Computed values

Ca4As2O (No. 139); r2SCAN+rVV10; mass density: 3.19 g/cm³; cohesive energy: 4.29 eV/atom
intermetallic Pt2Sn3 (No. 194); r²SCAN; mass density: 11.48 g/cm³; decomposition energy (negative if stable): -6 meV per atom; cohesive energy: 4.74 eV/atom; N(EF): 0.30 per eV per atom
intermetallic MnCo4Al (No. 65); r²SCAN; mass density: 7.55 g/cm³; cohesive energy: 4.53 eV/atom; N(EF): 0.47 per eV per atom
intermetallic Y11Mg2Ni6 (No. 8); r²SCAN; mass density: 4.99 g/cm³; decomposition energy (negative if stable): 37 meV per atom; cohesive energy: 4.27 eV/atom; N(EF): 1.10 per eV per atom
francium iron tin oxide FrFeSn2O6 (No. 2); r2SCAN+U; mass density: 5.43 g/cm³
lithium uranium osmium oxide LiUOsO6 (No. 163); r2SCAN+U; mass density: 8.52 g/cm³
CIPS (CuInP2S6) (Cc); r²SCAN; mass density: 3.26 g/cm³; decomposition energy (negative if stable): 0 meV per atom; cohesive energy: 3.53 eV/atom
BiAgOS (No. 129); r2SCAN+rVV10; mass density: 8.63 g/cm³; decomposition energy (negative if stable): 0 meV per atom; cohesive energy: 3.66 eV/atom
Rb2KCoF6 (Immm); r2SCAN+U; mass density: 3.71 g/cm³
rubidium technetium bromide Rb2TcBr6 (No. 225); r2SCAN+rVV10; mass density: 4.41 g/cm³; decomposition energy (negative if stable): -117 meV per atom; cohesive energy: 3.22 eV/atom
TlP4F (No. 11); r2SCAN+rVV10; mass density: 4.85 g/cm³; decomposition energy (negative if stable): 44 meV per atom; cohesive energy: 3.51 eV/atom
elpasolite cesium sodium yttrium fluoride; r2SCAN+rVV10; mass density: 4.56 g/cm³; decomposition energy (negative if stable): -28 meV per atom; cohesive energy: 4.89 eV/atom
MoSi2O9P (No. 37); r2SCAN+U; mass density: 3.23 g/cm³; decomposition energy (negative if stable): 44 meV per atom
BiVO4 (bismuth vanadate) (No. 11), treated as non-magnetic; GGA-PBE; mass density: 6.41 g/cm³; cohesive energy: 5.29 eV/atom; vs measured: BiVO4 (pucherite, Pbcn): density 6.69 g/cm³
strontium calcium selenide SrCaSe2 (No. 166); r²SCAN; mass density: 4.17 g/cm³; decomposition energy (negative if stable): 10 meV per atom; cohesive energy: 4.57 eV/atom
2-manganese tetraphosphide; r²SCAN; mass density: 4.10 g/cm³; decomposition energy (negative if stable): -72 meV per atom; cohesive energy: 3.70 eV/atom; vs measured: density 4.065 g/cm³ (triclinic 2-layer (2L), 298 K, X-ray density)
WNiIr2 (P4/mmm); r²SCAN; mass density: 18.98 g/cm³; cohesive energy: 6.85 eV/atom; N(EF): 0.86 per eV per atom
NaFe2Cl7 (P21); GGA-PBE; mass density: 1.76 g/cm³; decomposition energy (negative if stable): -21 meV per atom; cohesive energy: 3.13 eV/atom
strontium copper oxide SrCu2O3 (No. 65); r²SCAN; mass density: 5.51 g/cm³; decomposition energy (negative if stable): 0 meV per atom; cohesive energy: 4.56 eV/atom
strontium gadolinium copper telluride SrGdCuTe3 (No. 63); r²SCAN; mass density: 6.30 g/cm³; decomposition energy (negative if stable): -18 meV per atom; cohesive energy: 4.16 eV/atom
low-temperature covellite (copper(II) sulfide); r²SCAN; mass density: 4.74 g/cm³; cohesive energy: 3.71 eV/atom; N(EF): 0.28 per eV per atom; vs measured: CuS (P63/mmc): cohesive energy 670.2 kJ/mol (standard enthalpy of atomisation at 298 K); CuS (covellite, P63/mmc): density 4.7 g/cm³ (specific gravity of mineral)
calcium lead chloride CaPbCl4 (No. 141); r2SCAN+rVV10; mass density: 4.08 g/cm³; decomposition energy (negative if stable): 41 meV per atom; cohesive energy: 3.86 eV/atom
hafnium aluminum carbide Hf5Al3C (No. 193); r²SCAN; mass density: 10.09 g/cm³; decomposition energy (negative if stable): 66 meV per atom; cohesive energy: 6.10 eV/atom; N(EF): 0.67 per eV per atom
YFeAl (R-3m); r²SCAN; mass density: 5.14 g/cm³; decomposition energy (negative if stable): 49 meV per atom; cohesive energy: 4.40 eV/atom; N(EF): 0.53 per eV per atom